{"compound": "a-InGaZnO4 cooled at a rate of 3 × 10¹² K/s", "system": "O atom (bonded to 1 In, 2 Ga and 1 Zn; 2.84 Å from the defect) at an O vacancy holding two H (charge +2; as one H on metal and a hydroxyl; the missing O was bonded to 2 In, 1 Ga and 1 Zn; nearest metals Ga at 1.9 Å, Zn at 2.1 Å, In at 2.3 Å, In at 2.5 Å and Zn at 3.3 Å)", "method": "r2SCAN", "remark": "such values missed their lab check; a learned potential made the glass", "C_Q(¹⁷O) [MHz]": -2.27, "quadrupolar asymmetry": 0.79}